First-principles data

## intermetallic Ir4Mg3In5 (P-43m)
HISS results
calculated band-gap energy: 0.00 eV

## titanium hafnium antimonide TiHfSb (I4mm)
LDA results
calculated band-gap energy: 0.00 eV

## Zn2SSe (P3m1)
LDA results
calculated band-gap energy: 1.56 eV

## CaBiAsO6 (P312), (11-20) biaxial strain, ε = +1%
RS-DDH results
calculated band-gap energy: 3.97 eV